With OFR2, we obtain for MnAu₉Cu₂ intermetallic in P4/mmm, no. 123 (under an applied pressure of 15 GPa) a density of states within about 0.4 eV of the Fermi level of 0.342 states/eV per atom, a spin polarisation near the Fermi level of -25.55 % and a largest spin moment on one atom of 4.096 μB.